Calculated properties

rhombohedral PSr2 (11-20) surface (R-3m), 8.9 Å film | r²SCAN | mean distance to the nearest neighbour 2.893 Å | distance between the film's outermost nuclei 6.466 Å | shortest distance between two atoms 2.836 Å
orthorhombic Ge2Hf2PdZn (Pmc2_1), Al on the Zn site (Al_Zn), 1 in 4 | MACE-MPA-0 (machine-learned potential) | substitution energy -0.12 eV
orthorhombic CuMg4Se5 (Immm) | PET-MAD-S 1.6 (machine-learned potential) | volume 19.9 Å³/atom
tetragonal Co3Hf2Zr (P4/mmm), Ir on the Co site (Ir_Co) (14-fold site), 1 in 12 | r²SCAN | lattice constant a 3.190 Å | lattice constant c 9.589 Å | mean distance from the doped site to its 14 nearest neighbours 2.969 Å | change in volume per atom 0.919 %
cubic AlAu4 (0 0 1) surface (P2_13), 3.5 Å film | PBEsol (remark: doubtful) | density of states within about 0.2 eV of the Fermi level 0.293 states/eV per atom
tetragonal Ir2NbTiY (I-4m2), Au on the Ir site (Au_Ir), 1 in 10 | PBEsol | substitution energy 1.18 eV
monoclinic Mo3Se5Te3W (Pm), neutral missing Se atom (v_Se) (site 3 of 5), 24-atom cell | HSE06 | calculated widest gap near the Fermi level 0.558 eV | calculated gap between filled and empty levels 0.558 eV
orthorhombic Mo2Si8VW (0 1 0) surface (Cmm2), 7.8 Å film | HISS+SOC | calculated band gap 0.00 eV
FrHO (Cmc21), neutral Fr interstitial, 36-atom cell | PBEsol | calculated widest gap near the Fermi level 3.012 eV | calculated gap between filled and empty levels 0.000 eV
LaCu2Bi2S2O4 (C2/m), Cl substituting for S, 1 in 8 | HSE06+D3(BJ) | density of states within about 0.4 eV of the Fermi level 0.210 states/eV per atom
tetragonal MoPd4 (I4/m), neutral missing Mo atom (v_Mo), 30-atom cell | PBEsol | density of states within about 0.4 eV of the Fermi level 0.925 states/eV per atom
monoclinic AsAuTe4 (0 1 0) surface (C2/m), 8.4 Å film | PBEsol | density of states within about 0.2 eV of the Fermi level 0.571 states/eV per atom
orthorhombic lithium ozonide (0 1 0) surface (Imm2), 7.5 Å film | optB88-vdW (remark: doubtful: it includes the strain energy of another functional's geometry) | surface energy 0.74 J/m2
rhombohedral Ag5In (R32), Cd on the In site (Cd_In), 1 in 4 | r²SCAN | lattice constant a 5.070 Å | lattice constant c 14.45 Å | mean distance from the doped site to its 12 nearest neighbours 2.928 Å | change in volume per atom -0.352 %
monoclinic F6HHgLi2 (C2/m), neutral missing Li atom (v_Li), 30-atom cell | r²SCAN | mean outward shift of the defect site's first shell of neighbours 0.100 Å | largest shift of a host atom 0.133 Å
orthorhombic strontium selenate (1 0 0) surface (Cmcm), 11.2 Å film | PBEsol | ionization potential 7.52 eV
Zr2TaSe5Te (P1), neutral Se vacancy (site 4 of 5), 36-atom cell | r²SCAN+D3(BJ) | mean outward shift of the defect site's first shell of neighbours 0.348 Å | largest shift of a host atom 0.421 Å
LaCuO3 (Pbcm), (010) surface, 12.6 Å film | r²SCAN+D3(BJ) | electron affinity 3.99 eV
triclinic Ge11Si (P1), neutral missing Ge atom (v_Ge) (site 2 of 6), 36-atom cell | r²SCAN (remark: doubtful: the moment doesn't fit the electron count, so bands are partly filled on this k-mesh) | net spin moment of the cell 0.674 μB | largest spin moment on one atom 0.076 μB
tetragonal Ga5P4Sb (1 0 0) surface (I-4), 4.4 Å film | r²SCAN | surface energy 1.29 J/m2
tetragonal Au8Cr (I4/mmm) | PBEsol | bulk modulus 168 GPa
monoclinic Bi2Cl2MgMnS4 (0 1 0) surface (C2/m), 5.7 Å film | r²SCAN+rVV10 (remark: not the ground state; doubtful: it includes the strain energy of another functional's geometry) | surface energy 0.78 J/m2
monoclinic Ba3Ir4Sr (Pm) | r²SCAN | density 8.776 g/cm³ | mean distance to the nearest neighbour 2.782 Å | lattice constant a 5.832 Å | lattice constant b 4.596 Å | lattice constant c 8.956 Å | β of the conventional cell 90.73 °
Y2AlCo2Ir (C2/m) | r²SCAN | density of states within about 0.4 eV of the Fermi level 0.947 states/eV per atom | energy of mixing from Y2AlCo3 and Y2AlIr3 in the R-3m structure -26.28 meV/atom
Cd5HgO6 (C2/m) | PBEsol+D3 (remark: doubtful: it includes the strain energy of another functional's geometry) | formation energy -1.23 eV/atom
rhombohedral As6Ga7P (R3m), neutral Ga-on-As antisite (Ga_As) (site 6 of 6), 42-atom cell, from the pure elements | vdW-DF3-opt1 (remark: doubtful: it includes the strain energy of another functional's geometry) | formation energy 1.81 eV
monoclinic N8Si5Sn (Pm), Ge on the Si site (Ge_Si) (site 5 of 5), 1 in 10 | GFN1-xTB (tight binding) | calculated widest gap near the Fermi level 1.652 eV | calculated gap between filled and empty levels 1.652 eV
monoclinic MgO6Si2Sn (0 0 1) surface (C2/c), 10.3 Å film | PBEsol | surface energy 0.71 J/m2
δ-AuSn (P63/mmc) | WC | calculated band gap 0.00 eV [observed: band gap = 0 eV (B8_1, a metal, no gap)]
cubic AuFe4Ta (F-43m), neutral missing Ta atom (v_Ta), 24-atom cell, from the pure elements | optPBE-vdW (remark: doubtful: it includes the strain energy of another functional's geometry) | formation energy 3.46 eV
orthorhombic Cd4STe3 (Amm2), Bi on the Te site (Bi_Te) (site 2 of 2), 1 in 12 | r²SCAN | lattice constant a 4.453 Å | lattice constant b 9.097 Å | lattice constant c 12.90 Å | mean distance from the doped site to its 4 nearest neighbours 2.831 Å | change in volume per atom 0.208 %
monoclinic Bi2Br2MgMnS4 (C2/m), As on the S site (As_S) (4-fold site), 1 in 12 | PBEsol (remark: not the ground state) | net spin moment of the cell 14 μB | largest spin moment on one atom 4.207 μB